Simulation summary

| Crystal | Case | Method | Remark | Result |
|---|---|---|---|---|
| CH3-terminated amorphous SiO2 (4.1 Si-CH3 nm⁻²) | surface Si atom (bonded to 3 O, and to F of the adsorbate; 1.2 Å below the adsorbate-free surface's top heavy atom) beside reacted hexafluorobutadiene (split into C5H3F5 (with CH3 from the slab, with no bond to the surface) and F (on Si)), coverage 0.69 × 10¹⁴ cm⁻² | r²SCAN ΔSCF on r²SCAN+rVV10 geometries | its lab check passed, but had no case like this; one small patch, and a learned potential made the glass; other products may be lower | binding energy E_b of the silicon 2p3/2 level with respect to the vacuum level of the surface without adsorbates (calibrated to one measured line) 108.71 eV; Si 2p3/2 core-level shift with respect to the substrate line 0.62 eV; initial-state component of the Si 2p3/2 binding energy shift with respect to the substrate line 0.30 eV; final-state contribution to the Si 2p3/2 core-level shift relative to the substrate peak 0.32 eV |
| Mo(110) (clean surface) | Si atom (in C3H9Si; bonded to 3 C, and to 3 Mo of the surface) of the adsorbed product of the step SiMe3(NMe2) → SiMe3* + NMe2*, coverage 0.89 × 10¹⁴ cm⁻² | RPBE ΔSCF on r²SCAN+rVV10 geometries | its lab check passed, but had no case like this; the product may have lower forms | E_B(Si 2p3/2) (E_F = 0, calibrated to one experimental line) 99.88 eV |
| a-Si3N4 with 4.3 NH2 sites and 4.3 NH sites per nm² of surface | surface Si atom (bonded to 3 N, and to O of the adsorbate; 1.4 Å below the adsorbate-free surface's top heavy atom) beside reacted CF3COOH (split into C2F3O2 (on Si) and H (on N)), coverage 0.86 × 10¹⁴ cm⁻² | PBEsol ΔSCF on r²SCAN+rVV10 geometries | its lab check passed, but had no case like this; one small patch, and a learned potential made the glass; the surface is metastable, as it has a lower form; other products may be lower | binding energy E_b of the silicon 2p3/2 level with respect to the vacuum level of the surface without adsorbates (calibrated to one measured line) 106.19 eV; Si 2p3/2 core-level shift with respect to the substrate line 1.08 eV |
| clean Si(100)-p(2×2) with buckled dimers | surface Si atom (bonded to 3 Si, and to O of the adsorbate; 0.3 Å below the adsorbate-free surface's top heavy atom) beside reacted SiMe3(OH) (split into C3H9Si (on Si) and OH (on Si)), coverage 0.85 × 10¹⁴ cm⁻² | r²SCAN ΔSCF on r²SCAN+rVV10 geometries | its lab check passed, but had no case like this; other products may be lower | binding energy E_b of the silicon 2p3/2 level with respect to the vacuum level of the surface without adsorbates (calibrated to one measured line) 104.99 eV; Si 2p3/2 core-level shift with respect to the substrate line 0.75 eV; initial-state component of the Si 2p3/2 binding energy shift with respect to the substrate line 0.40 eV; final-state contribution to the Si 2p3/2 core-level shift relative to the substrate peak 0.35 eV |
| bare CoSi2(111), ending in a Si-Co-Si trilayer | surface Si atom (bonded to 3 Co and 2 Si, and to Al of the adsorbate; level with the adsorbate-free surface's top heavy atom; one of 3 alike) beside reacted AlHMe2 (split into CH3Al (on Co and Si), H (on Co and Si) and CH3 (on Si)), coverage 0.91 per nm² | r²SCAN ΔSCF on r²SCAN+rVV10 geometries | its lab check passed, but had no case like this; other products may be lower | E_B(Si 2p3/2) (E_F = 0, calibrated to one experimental line) 98.73 eV; Si 2p3/2 core-level shift with respect to the substrate line -0.66 eV; initial-state component of the Si 2p3/2 binding energy shift with respect to the substrate line -0.45 eV; final-state contribution to the Si 2p3/2 core-level shift relative to the substrate peak -0.21 eV |
| Ru(0001) (clean surface) | Si atom (bonded to H, and to 3 Ru of the surface) of intact adsorbed SiH2, coverage 0.99 × 10¹⁴ cm⁻² | r²SCAN ΔSCF on r²SCAN+rVV10 geometries | its lab check passed, but had no case like this; partly dissociated, with a bond stretched by over 18%; at best metastable, as a reacted form is lower | E_B(Si 2p3/2) (E_F = 0, calibrated to one experimental line) 99.18 eV |
| clean NiSi(010) slab (Miller indices referred to the Pnma cell with b shortest) | surface Si atom (bonded to H, 4 Ni and Si; 0.1 Å above the adsorbate-free surface's top heavy atom; one of 2 alike) beside reacted Si2H6 (split into H4Si2 (on Ni) and 2 × H (on Si)), coverage 0.89 × 10¹⁴ cm⁻² | r²SCAN ΔSCF on r²SCAN+rVV10 geometries | its lab check passed, but had no case like this; the thin slab distorts; the surface is metastable, as it has a lower form; other products may be lower | E_B(Si 2p3/2) (E_F = 0, calibrated to one experimental line) 99.19 eV; Si 2p3/2 core-level shift with respect to the substrate line -0.38 eV; initial-state component of the Si 2p3/2 binding energy shift with respect to the substrate line -0.46 eV; final-state contribution to the Si 2p3/2 core-level shift relative to the substrate peak 0.08 eV |
| clean (001) face of TiSi2 in the C54 structure | surface Si atom (bonded to 3 Ti, and to C and Co of the adsorbate; 0.2 Å above the adsorbate-free surface's top heavy atom) beside reacted CoCp(CO)2 (split into C5H5Co (on Si and Ti), CO (on Ti) and CO (on Si and Ti)), coverage 0.64 × 10¹⁴ cm⁻² | RPBE ΔSCF on r²SCAN+rVV10 geometries | its lab check passed, but had no case like this; the thin slab distorts; the surface is metastable, as it has a lower form; other products may be lower | E_B(Si 2p3/2) (E_F = 0, calibrated to one experimental line) 99.28 eV; Si 2p3/2 core-level shift with respect to the substrate line 0.20 eV |
| Co(0001) (clean surface) | Si atom (bonded to 3 C and Cl) of intact adsorbed SiMe3Cl, coverage 1.19 × 10¹⁴ cm⁻² | PBEsol ΔSCF on r²SCAN+rVV10 geometries | its lab check passed, but had no case like this; at best metastable, as a reacted form is lower; the hole is probably overscreened in this small cell | E_B(Si 2p3/2) (E_F = 0, calibrated to one experimental line) 101.22 eV |
| Si0.5Ge0.5(100)-(2×1), with one H on each dimer atom | surface Si atom (bonded to H, Si and Ge, and to O of the adsorbate; level with the adsorbate-free surface's top heavy atom) beside reacted Hf(OMe)4 (inserted into a surface Ge-Si bond), coverage 0.82 per nm² | HSE06 ΔSCF on r²SCAN+rVV10 geometries | its lab check passed, but had no case like this; one random arrangement of the alloy; other products may be lower | binding energy E_b of the silicon 2p3/2 level with respect to the vacuum level of the surface without adsorbates (calibrated to one measured line) 105.34 eV; Si 2p3/2 core-level shift with respect to the substrate line 1.34 eV |